| formula | system | functional | remark | result |
|---|---|---|---|---|
| bond-breaking step that turns adsorbed RuHF4 into adsorbed RuF4 plus hydrogen adatom on Al/Ru-terminated RuAl(110) | - | harmonic transition-state theory on RPBE//rev-vdW-DF2 | - | log10(k_1/s⁻¹), forward step, T = 200 °C 12.4; log10(k_1/s⁻¹), forward step, T = 300 °C 12.7; log10(k_1/s⁻¹), forward step, T = 400 °C 12.8; log10 k_b (s⁻¹ per site, unit coverages) at 300 °C 7.6 |
| Br-precovered Mo(321) (7.2 × 10¹⁴ Br cm⁻²): H2* → 2 H* | 1.11 nm² surface supercell | harmonic transition-state theory on rev-vdW-DF2 | this method missed its lab check on clean surfaces' barriers | log10(k_1/s⁻¹), forward step, T = 200 °C 12.8; log10(k_1/s⁻¹), forward step, T = 300 °C 12.8; log10(k_1/s⁻¹), forward step, T = 400 °C 12.8; log10 k_b (s⁻¹ per site, unit coverages) at 300 °C 2.3; common logarithm of the reaction probability per surface collision from the gas phase at 300 °C, layer blocking not included -0.5 |
| the reaction HCOOH* → HCOO* + H* on Ir(211) precovered with 9.1 CO per nm² | 1.09 nm² cell | harmonic transition-state theory on rev-vdW-DF2 | this method missed its lab check on clean surfaces' barriers | log10(k_1/s⁻¹), forward step, T = 200 °C 10.1; log10(k_1/s⁻¹), forward step, T = 300 °C 10.6; log10(k_1/s⁻¹), forward step, T = 400 °C 11.0; log10 k_b (s⁻¹ per site, unit coverages) at 300 °C 5.2 |
| reaction Ru(Me-amd)2(CO)2* → Ru(CH3NC(CH3)NCH2)(Me-amd)(CO)2* + H* on Ru(0001) | Me-amd: N,N'-dimethylacetamidinate | harmonic transition-state theory on RPBE//rev-vdW-DF2 | - | log10(k_1/s⁻¹), forward step, T = 200 °C 9.3; log10(k_1/s⁻¹), forward step, T = 300 °C 10.0; log10(k_1/s⁻¹), forward step, T = 400 °C 10.5; log10 k_b (s⁻¹ per site, unit coverages) at 300 °C 5.6; log10 of the reactive uptake coefficient per gas-surface collision at T = 300 °C -8.0 |
| the reaction Hf(N(CH3)2)4* → Hf(N(CH3)2)3* + N(CH3)2* on Si-terminated HfSi(210) (axes b < c < a) | - | harmonic transition-state theory on rev-vdW-DF2 | this method missed its lab check on barriers | log10(k_1/s⁻¹), forward step, T = 200 °C 8.5; log10(k_1/s⁻¹), forward step, T = 300 °C 9.3; log10(k_1/s⁻¹), forward step, T = 400 °C 9.8; log10 k_b (s⁻¹ per site, unit coverages) at 300 °C 2.4; log10 of the reactive uptake coefficient per gas-surface collision at T = 300 °C 0.0 |
| the reaction TaCl5* → TaCl4* + Cl* on Al-terminated Al3Ta(110) precovered with 17.2 H per nm² | 1.4 nm² cell | harmonic transition-state theory on RPBE//rev-vdW-DF2 | the surface itself rearranges; it may split as it lands; the search may have missed a lower arrangement of the layer; may include a further rebuilding of the surface; may be too fast, as any rise to the separated fragments isn't counted | log10(k_1/s⁻¹), forward step, T = 200 °C 9.8; log10(k_1/s⁻¹), forward step, T = 300 °C 10.2; log10(k_1/s⁻¹), forward step, T = 400 °C 10.4 |
| NH3* + F* → NH2* + HF* over Al/Cu-terminated η2-CuAl(001), axes labelled so that b < c < a | - | harmonic transition-state theory on RPBE//rev-vdW-DF2 | a lower minimum lies just before the saddle | log₁₀(k_1/s⁻¹), forward step, per site with θ = 1 for each adsorbed reactant, T = 200 °C -6.8; log₁₀(k_1/s⁻¹), forward step, per site with θ = 1 for each adsorbed reactant, T = 300 °C -3.5; log₁₀(k_1/s⁻¹), forward step, per site with θ = 1 for each adsorbed reactant, T = 400 °C -1.2 |
| Al(CH3)2Cl* → Al(CH3)2* + Cl* on Al3Ti(110), Al-terminated, 3.6 CH3CH(CH3)O nm⁻² precoverage | 1.4 nm² surface supercell | harmonic transition-state theory on r2SCAN+rVV10//rev-vdW-DF2 | the same calculation in rev-vdW-DF2 missed its lab check on clean surfaces' barriers; the layer rearranges into a higher form than its reference, and a lower one may exist; an adsorbed state may be short-lived; the saddle has no imaginary mode on a rigid slab; may be too fast, as any rise to the separated fragments isn't counted | log10(k_1/s⁻¹), forward step, T = 200 °C 6.2; log10(k_1/s⁻¹), forward step, T = 300 °C 7.2; log10(k_1/s⁻¹), forward step, T = 400 °C 7.9 |
| the reaction Al(CH3)2Cl* → Al(CH3)Cl* + CH3* on Al/Ni-terminated NiAl(110) precovered with 3.0 Me-amd per nm² | 1.64 nm² cell, Me-amd: N,N'-dimethylacetamidinate | harmonic transition-state theory on r2SCAN+rVV10//rev-vdW-DF2 | the same calculation in rev-vdW-DF2 missed its lab check on clean surfaces' barriers; may be too fast, as any rise to the separated fragments isn't counted | log10(k_1/s⁻¹), forward step, T = 200 °C 6.2; log10(k_1/s⁻¹), forward step, T = 300 °C 6.9; log10(k_1/s⁻¹), forward step, T = 400 °C 7.4 |
| reaction Al(N(CH3)2)* → Al* + N(CH3)2* on Al/Rh-terminated RhAl(110) precovered with 5.9 P per nm² | 1.01 nm² surface supercell | harmonic transition-state theory on optB88-vdW//rev-vdW-DF2 | the same calculation in rev-vdW-DF2 missed its lab check on clean surfaces' barriers; the surface itself rearranges; the barrier may be too high, as the path starts above the reactants' lowest state | log10(k_1/s⁻¹), forward step, T = 200 °C -2.2; log10(k_1/s⁻¹), forward step, T = 300 °C 0.5; log10(k_1/s⁻¹), forward step, T = 400 °C 2.5; log10 k_b (s⁻¹ per site, unit coverages) at 300 °C 9.6 |
| ALD surface step HCOOH* + F* → HCOO* + HF* on Rh(111) with 9.9 nm⁻² of preadsorbed F | 1.01 nm² surface supercell | harmonic transition-state theory on RPBE//rev-vdW-DF2 | only an estimate, as no saddle converged | log₁₀(k_1/s⁻¹), forward step, per site with θ = 1 for each adsorbed reactant, T = 200 °C 5.4; log₁₀(k_1/s⁻¹), forward step, per site with θ = 1 for each adsorbed reactant, T = 300 °C 6.6; log₁₀(k_1/s⁻¹), forward step, per site with θ = 1 for each adsorbed reactant, T = 400 °C 7.4 |
| bond-breaking step that turns adsorbed CoF2 into adsorbed CoF plus fluorine adatom on Co/Si-terminated CoSi2(110) | - | harmonic transition-state theory on rev-vdW-DF2 | this method missed its lab check on barriers | log10(k_1/s⁻¹), forward step, T = 200 °C 8.5; log10(k_1/s⁻¹), forward step, T = 300 °C 9.4; log10(k_1/s⁻¹), forward step, T = 400 °C 10.0; log10 k_b (s⁻¹ per site, unit coverages) at 300 °C -0.3 |
| H transfer to the surface (N(CH3)2* → CH3NCH2* + H*) on the Si-terminated Mo3Si(110) slab with a preadsorbed C layer of 8.9 atoms nm⁻² | 1.35 nm² surface supercell | harmonic transition-state theory on optB88-vdW//rev-vdW-DF2 | the same calculation in rev-vdW-DF2 missed its lab check on clean surfaces' barriers; the surface itself rearranges; the barrier may be too high, as the path starts above the reactants' lowest state; the layer rearranges into a higher form than its reference, and a lower one may exist; may include a further rebuilding of the surface | log10(k_1/s⁻¹), forward step, T = 200 °C -3.1; log10(k_1/s⁻¹), forward step, T = 300 °C -0.4; log10(k_1/s⁻¹), forward step, T = 400 °C 1.5; log10 k_b (s⁻¹ per site, unit coverages) at 300 °C 3.3 |
| reaction Cu(hfac)(vtms)* → Cu(CF3C(O)CC(CF3)O)(vtms)* + H* on Al-terminated θ-CuAl2(001) precovered with 13.7 H per nm² | 1.83 nm² cell, hfac: hexafluoroacetylacetonate, vtms: vinyltrimethylsilane, SiC5H12 | harmonic transition-state theory on optB88-vdW//rev-vdW-DF2 | the same calculation in rev-vdW-DF2 missed its lab check on clean surfaces' barriers; the surface itself rearranges; the layer rearranges into a higher form than its reference, and a lower one may exist; it may split as it lands; the barrier may be far too high, as the path may not begin at the reactant's lowest pose; may include a further rebuilding of the surface; may be too fast, as any rise to the separated fragments isn't counted | log10(k_1/s⁻¹), forward step, T = 200 °C -18.4; log10(k_1/s⁻¹), forward step, T = 300 °C -12.9; log10(k_1/s⁻¹), forward step, T = 400 °C -9.0 |
| the reaction SiI3OCH(CH3)2* → CH3CH(CH3)O* + SiI3* on Si/Ti-terminated Ti5Si3(0001) | - | harmonic transition-state theory on rev-vdW-DF2 | this method missed its lab check on barriers; the program warned about an electronic state; an adsorbate has partly split; it probably has a faster way to split; further bonds break past the saddle | log10(k_1/s⁻¹), forward step, T = 200 °C 7.7; log10(k_1/s⁻¹), forward step, T = 300 °C 8.6; log10(k_1/s⁻¹), forward step, T = 400 °C 9.3 |
| the reaction Si2Cl6* → 2 SiCl3* on Co/Si-terminated CoSi(100) precovered with 20.5 Co per nm² | 1.17 nm² cell | harmonic transition-state theory on optB88-vdW//rev-vdW-DF2 | the same calculation in rev-vdW-DF2 missed its lab check on clean surfaces' barriers; it may split as it lands; the path may rise further; only an estimate, as no saddle converged; may be too fast, as any rise to the separated fragments isn't counted; further bonds break past the saddle | log10(k_1/s⁻¹), forward step, T = 200 °C 12.0; log10(k_1/s⁻¹), forward step, T = 300 °C 12.1; log10(k_1/s⁻¹), forward step, T = 400 °C 12.1 |